{"formula": "a single Cu adatom on Ru(0001) with Ge in a quarter of its top layer", "xc": "RPBE", "remark": "the same calculation in r2SCAN+rVV10 missed its lab check on metal adatoms; the added element's arrangement is assumed", "adsorption energy from the free atom (negative if bound) [eV]": -2.529}
{"formula": "4H-silicon carbide", "case": "Cd_{Si} defect, at the h site of Si, total magnetic moment 1 μ_B for q = -1 and 0 μ_B for q = -2", "xc": "r2SCAN", "remark": "from an extrapolated curve; such barriers missed their lab check, and real ones can be far lower", "classical capture barrier from the configuration-coordinate curves (hole capture at charge -2) [eV]": 1.41}